PBE0-D3(BJ)/SMD//B3LYP-D4 with 12 explicit outer waters run on solution-phase reaction C6H6O3 + [TiO(OH)4]²⁻ → H2O + [TiO(C6H5O3)(OH)3]²⁻ (solvent: water), ligand, in any protonation state: maltolate (remark: not checked against measurements, and ωB97M-V/SMD's mean absolute error on binding constants is 2.5 log units) finished: logarithmic equilibrium constant log K at 25 °C = 5.8
rev-vdW-DF2 run on TS geometry for migration of atomic boron into the CoSi2(110) surface terminated by both Co and Si, 1.2 B atoms/nm², between its most stable site up to 2.15 Å deep and that 2.15 to 4.3 Å deep (remark: the saddle leads to a state with a displaced host atom) finished: max. host atom displacement = 0.98 Å, host deformation energy = 2.10 eV
rev-vdW-DF2 with HSE06 band edges run on MgZn7Se8 (space group F-43m), As on Se's site, an ordered alloy, on the 16e site with 4 Zn neighbours at a mean 2.47 Å, with the pure elements as reservoirs (remark: not checked against measurements) finished: formation energy with the Fermi level at midgap = 1.69 eV, lowest-formation-energy charge state at midgap = -1 e
PBEsol on rescaled r²SCAN geometries run on NiAl (nickel monoaluminide) (space group Pm-3m), defect complex of Mn_Al with off-centre C_Ni, CsCl type structure, 108-site supercell (remark: not checked against measurements; the lone C has another site of nearly the same energy; may include binding to the vacancy beside C) finished: binding energy E_b in the most energetically favorable arrangement identified (positive values indicate attraction) = 0.831 eV
LAK on r²SCAN geometries run on diamond (space group Fd-3m) doped with 0.781 at.% substitutional aluminum on carbon sites (1.4×10²¹ atoms/cm³), periodic array of neutral dopants, at the undoped r2SCAN lattice, no spin-orbit coupling (remark: not checked against measurements; its carriers are neither clearly free nor bound; the valence band edge is ill-defined) finished: energy shift on doping of the lowest component of the split valence band maximum in the minority-spin channel = -0.501 eV, spectral weight of the lowest VBM-derived level (minority spin) = 45 %, doping-induced valence-band-edge shift ΔE_v for the second-lowest split component (minority spin) = 0.565 eV, host VBM character of the second-lowest VBM-derived minority-spin level = 52 %
optB86b-vdW on r²SCAN geometries run on WC (tungsten monocarbide) (space group P-6m2), point defect Fe_i (remark: not checked against measurements) finished: Fe defect formation energy (reference: elemental bulk Fe) = 5.94 eV
r²SCAN with HSE06 band edges run on ZnSe (zinc(II) selenide), point defect Pd_i (remark: a lower state may be missing; such peaks were too low in GaN) finished: peak photon energy emitted if electron capture by the +1 charge state is radiative = 1.17 eV
HSE06-D3(BJ)//r²SCAN+rVV10 run on fluorinated α-Al2O3(0001) with 15.3×10¹⁴ F/cm², reaction Al* + 3 F* + 3 CH3COOH(g) → Al vacancy + Al(CH3COO)3(g) + 3 HF(g) at a top Al atom (originally bonded to 3 O and 3 F), 1.37 nm² cell (remark: r2SCAN+rVV10 missed its lab check on which materials etch) finished: net reaction energy per atom removed = 4.19 eV
DD-PBE0 on HSE06 geometries run on GaN (gallium(III) nitride), point defect Ag_Ga, charge +1, spin 3/2, about C3v symmetry, nucleus: N with 3 Ga at 1.95 to 1.96 Å and 1 Ag at 2.14 Å, 2.14 Å from the atom with the most spin, mean of 4 alike finished: isotropic hyperfine parameter A_iso of ¹⁴N = 7.32 MHz, ¹⁴N anisotropic hyperfine constant b (A∥ = a + 2b) = 7.04 MHz, ¹⁴N NQCC = 2.68 MHz, spin density integrated over the atom's Voronoi cell = 0.493 electrons
ωB97X-D3(BJ) run on protonolysis intermediate (PtF6 + CH3SH → Pt(CH3S)F5 + HF, gas phase), triplet, whose only reacting bonds are the old Pt-F and the new H-F finished: H–F separation for the bond created by the reaction = 1.00 Å, H-F MBO (bond formed on reaction) = 0.77
a mean-field microkinetic model on RPBE//rev-vdW-DF2 (worse than guessing on published processes) run on thermal (non-plasma) ALD of Ni onto Ni(111) with sequential Ni(tmeda)Cl2 and CH3CH(CH3)OH exposures, Ni(tmeda)Cl2 first, doses: 10 Pa for 2 s then 100 Pa for 10 s, with 5 s purges, tmeda: tetramethylethylenediamine (remark: this model missed its lab check; the model has no sink for the precursor's carbon, so any that stays limits growth; the precursor may be bound too weakly, as this method favours another spin; no growth of Ni, with solid C favoured; that may be false, as this functional puts deposition too far uphill) finished: net Ni deposition per ALD cycle at 100 °C = 0.00 atoms/nm², net Ni deposition per ALD cycle at 200 °C = 0.00 atoms/nm², net Ni deposition per ALD cycle at 300 °C = 0.028 atoms/nm²
HISS run on O at an interstitial site near the interface between (0001)-oriented 4H-SiC and its Al2O3 overlayer, 0.4 Å into the amorphous Al2O3 from interface 2, the C face, (000-1), of 4H-SiC against Al2O3, bonded to 1 Al + 1 C at charge +1, bonded to 1 Al + 1 C at charge 0 (remark: one site in one model; the same calculation in HSE06 missed its lab check) finished: +1/0 CTL referenced to the 4H-SiC VBM = 0.13 eV
r²SCAN+rVV10 run on Ti[N(CH3)2]4 adsorbed on the clean (111) surface of Pt, coverage 0.94 per nm², intact (remark: the program warned about an electronic state) finished: surface distortion energy = 0.71 eV, distortion energy of the adsorbate, E_dist,ads = 1.76 eV, interaction energy of the deformed adsorbate and surface = -6.00 eV, ΔE_c,nl on adsorption (nonlocal dispersion term) = -1.44 eV
rev-vdW-DF2 run on reaction H2* → 2 H* on Si-terminated tetragonal WSi2(112) precovered with 14.5 Si per nm², 1.24 nm² cell (remark: this method missed its lab check on clean surfaces' barriers; the surface itself rearranges; the layer rearranges into a lower form than its reference; an adsorbed state may be short-lived; the search may have missed a lower arrangement of the layer) finished: activation energy from the adsorbed reactant = 0.53 eV
RPBE//rev-vdW-DF2 run on reaction Mo(CH3C(CH2)(CH3)N)((CH3)3CN)(N(CH3)2)2* → Mo((CH3)3CN)(N(CH3)2)2* + CH3C(CH2)(CH3)N* on Mo/Si-terminated tetragonal MoSi2(110) (remark: the barrier may be too low, as DFT didn't follow the whole path) finished: activation energy from the adsorbed reactant = 0.13 eV
r²SCAN run on near-interface N_O in an a-HfO2/a-InGaZn4O7 stack, 1.9 Å into the amorphous InGaZn4O7 from interface 2, at a site bonded to 1 Ga + 1 In + 2 Zn (remark: one site in one model; a metastable level in HSE06; the glass itself may hold the carrier; includes a wider rearrangement of the stack; not converged with the cell's size; the same calculation in HSE06 missed its lab check) finished: thermodynamic charge-state transition energy (+2/+1) measured from the valence band top of amorphous InGaZn4O7 = 0.50 eV, thermodynamic charge-state transition energy (0/-1) measured from the valence band top of amorphous InGaZn4O7 = 0.62 eV